Simulation summary

According to r2SCAN, trigonal YHfONS (space group P3m1, No. 156) has a formation energy of -2.68 eV/atom.
At the r2SCAN level, monoclinic MgZn5Be4S10 (space group Cm, No. 8) shows a net magnetic moment of 0.00 μB/atom.
At the Boltzmann equation in PET-MAD, on a structure that the potential relaxed and DFT didn't, with Na's mass set to 6.9 level, cubic NaLuFeH6 (space group F-43m, No. 216) (temperature: 300, mass of: Na, mass: 6.9) shows a mean lattice thermal conductivity at 300 K by the Boltzmann equation in a learned potential, with one element's mass changed of 14.16 W/(m K), a lattice thermal conductivity in its best direction at 300 K by the Boltzmann equation in a learned potential, with one element's mass changed of 14.16 W/(m K), a lattice thermal conductivity in its worst direction at 300 K by the Boltzmann equation in a learned potential, with one element's mass changed of 14.16 W/(m K), a ratio of the best direction's lattice thermal conductivity to the worst's at 300 K by the Boltzmann equation in a learned potential, with one element's mass changed of 1.00, a mean lattice thermal conductivity with one isotope of each element at 300 K by the Boltzmann equation in a learned potential, with one element's mass changed of 14.22 W/(m K) and a mean width of the phonons, as a share of their frequency, at 300 K by the Boltzmann equation in a learned potential, with one element's mass changed of 1.90 %.
According to r2SCAN+rVV10, orthorhombic PbIn2O4 (space group Pnma, No. 62) has a net magnetic moment of 0.00 μB/atom.
According to r2SCAN+rVV10, hexagonal OsV2S6 (space group P6_3/mcm, No. 193) has a shear modulus of 29 GPa and a Young's modulus of 73 GPa.
According to r2SCAN, orthorhombic Cs2Zn3Se4 (space group Ibam, No. 72) has a formation energy of -1.11 eV/atom.
According to r2SCAN, trigonal AlSi2As (space group P3m1, No. 156) has a bulk modulus of 85 GPa.
According to r2SCAN, monoclinic AgZn2GaSe4 (space group Pc, No. 7) has a net magnetic moment of 0.00 μB/atom.